We ran r2SCAN on the (010) surface of TaW2Mo (space group Cmm2, No. 35) (6.8 Å thick film) and found that its average DOS within approximately ±0.2 eV of the Fermi level is 0.875 states/eV per atom.
When the (100) surface of NbAs (space group I41md, No. 109) (3.4 Å thick film) is calculated with PET-OMat-S (machine-learned potential) (remark: doubtful: the cells may differ in a second way, such as a distortion that only some of them made, so their differences needn't come from the stated change), the surface energy is 1.70 J m-2.
We ran PBEsol on a neutral vacant Au site in MnFeAuAl (space group F-43m, No. 216) (supercell of 32 atoms) and found that its mean outward displacement of first-shell atoms from the defect site is -0.257 Å and its maximum change in position of a host atom is 0.419 Å.
We ran PBE on a 2D sheet of Ta3MoSe5S3 and found that its work function φ is 5.52 eV.